Simulation summary

With r2SCAN, we obtain for Sc3HfN4 [Pm-3m] an E_f of -2.2 eV per atom.